Simulation summary

orthorhombic Al2MnWO8 (Cmmm), neutral oxygen vacancy (V_O) (next to 1 Al, 1 Mn and 1 W), simulation box of 48 atoms by r²SCAN -> calculated largest E<sub>g</sub> near the Fermi energy 0.557 eV, calculated energy of the lowest unoccupied state relative to the highest occupied state 0.225 eV
TaWO<sub>4</sub>(100) slab (Pmn2<sub>1</sub>, orthorhombic), 6.9 Å slab by LDA -> workfunction 3.80 eV
β-W-type Nb<sub>3</sub>In, Ta atom occupying an In lattice site, substituted fraction x = 1/8 by r²SCAN -> substitution energy -0.52 eV
VWPd<sub>4</sub>(110) slab (P4/mmm, tetragonal), 3.9 Å slab by PET-OMAD-S (machine-learned potential) -> surface energy 2.17 J/m^2